r²SCAN run on Mg2HfFe9 [R-3m] finished: magnitude of e²qQ/h at the Hf site = 1893 MHz, highest NQR transition frequency for Hf = 406 MHz